DFT results

Within HSE06, a chlorine-on-selenium substitution in HfGeSe [P4/nmm] (1 in 16) (remark: doubtful: it includes the strain energy of another functional's geometry) is found to have a substitution energy of 1.0 eV.

Within CAM-B3LYP, Ag₂K₂Rb₂AsP [Pm] (remark: doubtful: it includes the strain energy of another functional's geometry) is found to have an energy of mixing from RbKAgP and RbKAgAs in the P21/m structure of 0.592 meV/atom.

Within LDA+U, a (110)-oriented PtFeTi₂Sb₂ surface [I-42d] (8.5 Å film) (remark: doubtful: it includes the strain energy of another functional's geometry) is found to have a surface energy of 1.8 J/m2.

Bi2Sb2AsP3 [Cm] was studied in MACE-MPA-0 (machine-learned potential), where its formation energy equals 0.1 eV/atom.

Within PBEsol0, LaSrNaF₆ [P3] is found to have a computed widest gap near the Fermi level of 10.17 eV and a computed gap between filled and empty levels of 10.17 eV.

a (101)-oriented U₂SbN₂ surface [I4/mmm] (7.3 Å film) was studied in GGA-PBEsol, where its mean distance to the nearest neighbour equals 2.321 Å, its distance between the film's outermost nuclei equals 5.686 Å and its shortest distance between two atoms equals 2.086 Å.

A germanium-on-tin substitution (site 1 of 7) in Sn₁₃Co₂ [P-1] (1 in 26) was studied in HSE06, where its density of states within about 0.4 eV of the Fermi level equals 0.319 states/eV per atom.

Within GGA-PBEsol, a (110)-oriented tetragonal magnesium fluoride surface (13.1 Å film) is found to have an electron affinity of 3.0 eV.